Simulation summary

Task: estimate the PET-OMat-S (machine-learned potential) result for InGaSc₃AlN₆ (Cm).
Answer: θD^el 497.6 K

Q: What does PET-MAD-S 1.6 (machine-learned potential) give for Sn4Ge8Se3STe8 (P3m1)?
A: The θD^el is 203.6 K.

Task: estimate the PET-MAD-S 1.6 (machine-learned potential) result for Si₅C₃Ge₂ (C2).
Answer: θD^el 719.3 K

Q: What does WC give for CuSn4 (Ccce)?
A: The θD^el is 184.0 K.

Task: estimate the DFT (PBE) result for ScAlO3 (R3c).
Answer: θD^el 763.7 K

Q: What does SevenNet-0 (machine-learned potential) give for FeCoPd₄ (Cm)?
A: The θD^el is 254.8 K.

Q: What does DFT-LDA give for Ag₂InGaTe₄ (I4̄)?
A: The θD^el is 180.5 K.

Q: What does DFT (PBE) give for CsRbO₆Cl₂ (R3m)?
A: The θD^el is 147.6 K.

Task: estimate the r2SCAN meta-GGA result for WPN (P3m1).
Answer: θD^el 556.2 K

Q: What does MACE-MPA-0 (machine-learned potential) give for HfSiN₂O (Cc)?
A: The θD^el is 415.1 K.

Q: What does DFT (PBEsol) give for Si₃C₅ (P4̄3m)?
A: The θD^el is 1280 K.

Q: What does DFT (PBE) give for TiAlC₂ (R3̄m)?
A: The θD^el is 739.4 K.

Q: What does PET-OMAD-S (machine-learned potential) give for In3Al2BN6 (P31m)?
A: The θD^el is 534.9 K.

Q: What does DFT (PBE) give for PtPd5Si3 (Amm2)?
A: The θD^el is 311.9 K.

Q: What does PET-MAD-S 1.6 (machine-learned potential) give for TiAg3 (Imm2)?
A: The θD^el is 242.4 K.

Task: estimate the PET-OMAD-S (machine-learned potential) result for GaAlInB₅N₈ (Pm).
Answer: θD^el 779.6 K

Q: What does MACE-MPA-0+D3(BJ) (machine-learned potential) give for SeS₅ (P1) (remark: doubtful: it relaxed to a cell whose proportions differ from the given one's by over 8%)?
A: The θD^el is 144.6 K.

Q: What does PET-OMAD-S (machine-learned potential) give for Au₂Tl₃Ga (Fmm2)?
A: The θD^el is 88.58 K.

Q: What does PBEsol+D3(BJ) give for InGaN₂ (P4̄m2)?
A: The θD^el is 460.2 K.

Task: estimate the SevenNet-0 (machine-learned potential) result for InGa₂AlO₆ (Cm).
Answer: θD^el 479.1 K

Task: estimate the PET-MAD-S 1.6 (machine-learned potential) result for Sn₂Pb₂SeS₃ (P4/mmm).
Answer: θD^el 227.5 K

Q: What does GFN1-xTB (tight binding) give for GeSi₅ (C2/m)?
A: The θD^el is 482.0 K.

Task: estimate the PET-MAD-S 1.6+D3(BJ) (machine-learned potential) result for In₂GaAl₂Sb₅ (Imm2).
Answer: θD^el 228.5 K

Q: What does vdW-DF-cx give for ZnCdTe₂ (P4̄m2)?
A: The θD^el is 185.2 K.

Q: What does DFT (PBE) give for InGa₂AlSb₂As₂ (Cm) (remark: doubtful)?
A: The θD^el is 261.8 K.

Task: estimate the MACE-MPA-0 (machine-learned potential) result for Cd4SeS3 (P-43m).
Answer: θD^el 190.2 K

Task: estimate the PET-OMat-S (machine-learned potential) result for Hf₂TaNb₂CN₄ (Cm).
Answer: θD^el 477.5 K

Task: estimate the DFT (PBEsol) result for Hf₂CO (R3̄m).
Answer: θD^el 437.0 K

Task: estimate the DFT (PBEsol) result for HfZrN2 (Pmmn).
Answer: θD^el 576.6 K

Q: What does DFT (PBE) give for LiSbTe₂ (P3̄m1)?
A: The θD^el is 197.6 K.

Q: What does DFT (PBEsol) give for In4GaAs2Sb3 (Cm)?
A: The θD^el is 217.7 K.

Q: What does PET-OMat-S (machine-learned potential) give for BaSrSbVO₆ (F4̄3m)?
A: The θD^el is 415.2 K.